Calculated properties

Crystal	Symmetry	Functional	Result
C18H28Br2O2	P-1	r2SCAN+rVV10	principal EFG component Vzz at the O site 17.3 ×10²¹ V/m²; oxygen electric field gradient (EFG) asymmetry parameter 0.71; absolute value of the nuclear quadrupole coupling constant of oxygen 10.7 MHz; max. NQR freq. (O) 2.96 MHz; principal EFG component Vzz at the Br site 76.0 ×10²¹ V/m²; bromine electric field gradient (EFG) asymmetry parameter 0.13
Ta4BTe8	Pbam	r2SCAN+rVV10	principal EFG component Vzz at the B site -0.30 ×10²¹ V/m²; boron electric field gradient (EFG) asymmetry parameter 0.14; absolute value of the nuclear quadrupole coupling constant of boron 0.298 MHz; max. NQR freq. (B) 0.149 MHz
Sc-Hf-Zr compound Sc5HfZr2	Pbam	DFT (r2SCAN)	principal EFG component Vzz at the Hf site -2.41 ×10²¹ V/m²; hafnium electric field gradient (EFG) asymmetry parameter 0.54; absolute value of the nuclear quadrupole coupling constant of hafnium 196 MHz; max. NQR freq. (Hf) 40.7 MHz; principal EFG component Vzz at the Zr site 1.98 ×10²¹ V/m²; zirconium electric field gradient (EFG) asymmetry parameter 0.17
Mg-Ir-Ga compound Mg6IrGa2	P-62m	DFT (r2SCAN)	principal EFG component Vzz at the Ga site 7.92 ×10²¹ V/m²; gallium electric field gradient (EFG) asymmetry parameter 0.00; absolute value of the nuclear quadrupole coupling constant of gallium 32.7 MHz; max. NQR freq. (Ga) 16.4 MHz
Ag7Te2Se2	Cm	DFT (r2SCAN)	principal EFG component Vzz at the Te site -6.49 ×10²¹ V/m²; tellurium electric field gradient (EFG) asymmetry parameter 0.69
Sc-Ni-Al compound Sc6Ni16Al7	Fm-3m	DFT (r2SCAN)	principal EFG component Vzz at the Sc site 2.76 ×10²¹ V/m²; scandium electric field gradient (EFG) asymmetry parameter 0.00; absolute value of the nuclear quadrupole coupling constant of scandium 14.7 MHz; max. NQR freq. (Sc) 3.14 MHz
Ba3SrIr2O9	P-3m1	DFT (r2SCAN)	principal EFG component Vzz at the Sr site -4.09 ×10²¹ V/m²; strontium electric field gradient (EFG) asymmetry parameter 0.00; absolute value of the nuclear quadrupole coupling constant of strontium 30.2 MHz; max. NQR freq. (Sr) 5.03 MHz
Cu2NiGaS4	I-42m	DFT (r2SCAN)	principal EFG component Vzz at the S site 5.11 ×10²¹ V/m²; sulfur electric field gradient (EFG) asymmetry parameter 0.33; absolute value of the nuclear quadrupole coupling constant of sulfur 8.57 MHz; max. NQR freq. (S) 4.36 MHz
lithium strontium zinc phosphide Li2Sr3Zn2P4	P-3m1	DFT (r2SCAN)	principal EFG component Vzz at the Li site 0.41 ×10²¹ V/m²; lithium electric field gradient (EFG) asymmetry parameter 0.00; absolute value of the nuclear quadrupole coupling constant of lithium 0.396 MHz; max. NQR freq. (Li) 0.198 MHz; principal EFG component Vzz at the Zn site -0.83 ×10²¹ V/m²; zinc electric field gradient (EFG) asymmetry parameter 0.00
NiSnTe4	P2/m	r2SCAN+rVV10	principal EFG component Vzz at the Ni site 1.68 ×10²¹ V/m²; nickel electric field gradient (EFG) asymmetry parameter 0.41; absolute value of the nuclear quadrupole coupling constant of nickel 6.59 MHz; max. NQR freq. (Ni) 3.39 MHz; principal EFG component Vzz at the Sn site -3.28 ×10²¹ V/m²; tin electric field gradient (EFG) asymmetry parameter 0.42
Cs4CuP2Cl12	C2/m	r2SCAN+rVV10	principal EFG component Vzz at the Cu site -9.01 ×10²¹ V/m²; copper electric field gradient (EFG) asymmetry parameter 0.01; absolute value of the nuclear quadrupole coupling constant of copper 47.9 MHz; max. NQR freq. (Cu) 24.0 MHz; principal EFG component Vzz at the P site -5.11 ×10²¹ V/m²; phosphorus electric field gradient (EFG) asymmetry parameter 0.17
strontium neptunium zirconium sulfide Sr2NpZrS6	P21/c	r2SCAN+rVV10	principal EFG component Vzz at the Sr site -3.43 ×10²¹ V/m²; strontium electric field gradient (EFG) asymmetry parameter 0.36; absolute value of the nuclear quadrupole coupling constant of strontium 25.3 MHz; max. NQR freq. (Sr) 4.17 MHz; principal EFG component Vzz at the Zr site 2.06 ×10²¹ V/m²; zirconium electric field gradient (EFG) asymmetry parameter 0.47
La-Ir-Ga compound La2IrGa7	P-4m2	DFT (r2SCAN)	principal EFG component Vzz at the La site -3.31 ×10²¹ V/m²; lanthanum electric field gradient (EFG) asymmetry parameter 0.05; absolute value of the nuclear quadrupole coupling constant of lanthanum 16.5 MHz; max. NQR freq. (La) 3.54 MHz
manganese titanium fluoride Mn2TiF8	C2/m	r2SCAN+U	principal EFG component Vzz at the Mn site -3.70 ×10²¹ V/m²; manganese electric field gradient (EFG) asymmetry parameter 0.20; absolute value of the nuclear quadrupole coupling constant of manganese 29.5 MHz; max. NQR freq. (Mn) 8.78 MHz; principal EFG component Vzz at the Ti site -2.85 ×10²¹ V/m²; titanium electric field gradient (EFG) asymmetry parameter 0.30
CsYP4O12	P21/c	DFT (r2SCAN)	principal EFG component Vzz at the Cs site -6.51 ×10²¹ V/m²; cesium electric field gradient (EFG) asymmetry parameter 0.34; absolute value of the nuclear quadrupole coupling constant of cesium 0.540 MHz; max. NQR freq. (Cs) 0.114 MHz; principal EFG component Vzz at the Y site 5.54 ×10²¹ V/m²; yttrium electric field gradient (EFG) asymmetry parameter 0.84
SiSe	Cmc21	r2SCAN+rVV10	principal EFG component Vzz at the Si site -3.24 ×10²¹ V/m²; silicon electric field gradient (EFG) asymmetry parameter 0.92; principal EFG component Vzz at the Se site -37.1 ×10²¹ V/m²; selenium electric field gradient (EFG) asymmetry parameter 0.36
thallium barium yttrium oxide TlBa2YO5	Cmc21	DFT (r2SCAN)	principal EFG component Vzz at the Tl site 18.6 ×10²¹ V/m²; thallium electric field gradient (EFG) asymmetry parameter 0.94; principal EFG component Vzz at the Y site -7.64 ×10²¹ V/m²; yttrium electric field gradient (EFG) asymmetry parameter 0.74
niobium sulfide Nb5S2	C2/c	DFT (r2SCAN)	principal EFG component Vzz at the S site 1.62 ×10²¹ V/m²; sulfur electric field gradient (EFG) asymmetry parameter 0.37; absolute value of the nuclear quadrupole coupling constant of sulfur 2.73 MHz; max. NQR freq. (S) 1.39 MHz
Nb-Ni-Cu compound Nb2NiCu	P4/mmm	DFT (r2SCAN)	principal EFG component Vzz at the Nb site -2.39 ×10²¹ V/m²; niobium electric field gradient (EFG) asymmetry parameter 0.11; absolute value of the nuclear quadrupole coupling constant of niobium 18.5 MHz; max. NQR freq. (Nb) 3.08 MHz; principal EFG component Vzz at the Ni site -1.89 ×10²¹ V/m²; nickel electric field gradient (EFG) asymmetry parameter 0.00
Sr6CrN5	P63/mcm	DFT (r2SCAN)	principal EFG component Vzz at the Sr site 8.98 ×10²¹ V/m²; strontium electric field gradient (EFG) asymmetry parameter 0.23; absolute value of the nuclear quadrupole coupling constant of strontium 66.2 MHz; max. NQR freq. (Sr) 11.0 MHz; principal EFG component Vzz at the Cr site -7.54 ×10²¹ V/m²; chromium electric field gradient (EFG) asymmetry parameter 0.96
silver copper cadmium fluoride AgCuCd2F8	P-1	r2SCAN+U	principal EFG component Vzz at the Ag site -15.2 ×10²¹ V/m²; silver electric field gradient (EFG) asymmetry parameter 0.37; principal EFG component Vzz at the Cu site -17.8 ×10²¹ V/m²; copper electric field gradient (EFG) asymmetry parameter 0.15; absolute value of the nuclear quadrupole coupling constant of copper 94.5 MHz; max. NQR freq. (Cu) 47.4 MHz
Ta-W-Fe compound TaW2Fe9	R-3m	DFT (r2SCAN)	principal EFG component Vzz at the Ta site 23.3 ×10²¹ V/m²; tantalum electric field gradient (EFG) asymmetry parameter 0.00; absolute value of the nuclear quadrupole coupling constant of tantalum 1788 MHz; max. NQR freq. (Ta) 383 MHz; principal EFG component Vzz at the W site 12.1 ×10²¹ V/m²; tungsten electric field gradient (EFG) asymmetry parameter 0.00
Mo-Cr-Ir compound MoCrIr2	Pmm2	DFT (r2SCAN)	principal EFG component Vzz at the Mo site -3.57 ×10²¹ V/m²; molybdenum electric field gradient (EFG) asymmetry parameter 0.81; absolute value of the nuclear quadrupole coupling constant of molybdenum 1.90 MHz; max. NQR freq. (Mo) 0.519 MHz; principal EFG component Vzz at the Cr site -1.48 ×10²¹ V/m²; chromium electric field gradient (EFG) asymmetry parameter 0.61
potassium manganese chromium chloride K2MnCrCl6	I4/m	r2SCAN+U+rVV10	principal EFG component Vzz at the K site -0.84 ×10²¹ V/m²; potassium electric field gradient (EFG) asymmetry parameter 0.00; absolute value of the nuclear quadrupole coupling constant of potassium 1.22 MHz; max. NQR freq. (K) 0.611 MHz; principal EFG component Vzz at the Mn site -2.70 ×10²¹ V/m²; manganese electric field gradient (EFG) asymmetry parameter 0.00